First-principles data

rev-vdW-DF2//r²SCAN+rVV10 run on bare Cu(100) surface, reaction HfCp(NMe2)3 → Hf(NMe2)3* + C5H5* (HfCp(NMe2)3 = (cyclopentadienyl)tris(dimethylamido)hafnium), supercell area of 1.01 nm² (remark: not checked against measurements) finished: ΔE_rxn (separated reactants → adsorbed products) = -1.64 eV
transition-state theory on rev-vdW-DF2//r²SCAN+rVV10 run on amorphous HfO2 film surface with an areal OH density of 6.7/nm², reaction Hf(NMe2)4 → HfC8H24N4(H)* (in which the surface's O-H bond parts, with what it took from the surface in brackets; Hf(NMe2)4 = tetrakis(dimethylamido)hafnium) at a full inhibitor layer of p-toluidine (bound by toluidine + OH* → C7H8N* + H2O; 4.2 per nm²), A = 1.19 nm², P = 10 Pa (remark: not checked against measurements; a higher saddle may lie on the way; a product has no bond to the surface, and might desorb; one patch of a glass that a learned potential made; other bonds change too; with estimated vibrations) finished: log10 of the backward rate constant (s⁻¹) at 250 °C = -2.3
HSE06-D3(BJ)//r²SCAN+rVV10 run on amorphous SiO2 film surface with an areal OH density of 4.1/nm², reaction O-H* + Ru(EtCp)2 → O-Ru(EtCp)* + EtCpH (Ru(EtCp)2 = bis(ethylcyclopentadienyl)ruthenium) at a full inhibitor layer of (dimethylamino)dimethyl(3,3,3-trifluoropropyl)silane (bound by SiMe2(C2H4CF3)(NMe2) + H* → SiC5H10F3* + C2H7N; 2.1 per nm²), supercell area of 1.45 nm² (remark: not checked against measurements; an unconfirmed saddle; one patch of a glass that a learned potential made; the slab has a lower form) finished: TS energy relative to separated reactants = 2.44 eV, E_a from the adsorbed state = 3.17 eV
transition-state theory on rev-vdW-DF2//r²SCAN+rVV10 run on bare (100) face of TiN, reaction RuO4 → RuO3* + O* at a full inhibitor layer of methanesulfonic acid (bound by MeSO3H → CH3SO3* + ½ H2; 5.6 per nm²), less one molecule per cell,, A = 1.78 nm², P = 10 Pa (remark: not checked against measurements; a higher saddle may lie on the way; no saddle was found; the product can fall back, so it assumes a further step that takes 1 s; the products lie above the transition state; with estimated vibrations) finished: log10 of the net turnover frequency in s⁻¹ at 150 °C, neglecting competing reactions = -18.7, log10 of the net turnover frequency in s⁻¹ at 250 °C, neglecting competing reactions = -15.1, log10 of the net turnover frequency in s⁻¹ at 350 °C, neglecting competing reactions = -12.7
rev-vdW-DF2//r²SCAN+rVV10 run on bare W(110) surface, reaction Mo(NMe2)4 → C8H23MoN4* + H* (by C-H scission; Mo(NMe2)4 = tetrakis(dimethylamido)molybdenum) at a full inhibitor layer of aniline (bound by aniline → C6H6N* + ½ H2; 2.7 per nm²), less one molecule per cell,, supercell area of 1.48 nm² (remark: not checked against measurements; an unconfirmed saddle) finished: TS energy relative to separated reactants = -0.19 eV, transition-state destabilization by the inhibitor (positive if raised), inhibited minus uninhibited surface at their respective best sites = 3.63 eV
rev-vdW-DF2//r²SCAN+rVV10 run on Ru(0001), with a quarter layer of O in hcp hollows (2×2), MoO2Cl2 adsorbed on a full inhibitor layer of aniline (bound by aniline → C6H6N* + ½ H2; 4.0 per nm²), 1.76 nm² cell (remark: not checked against measurements) finished: non-dissociative adsorption energy (negative if bound) = -0.57 eV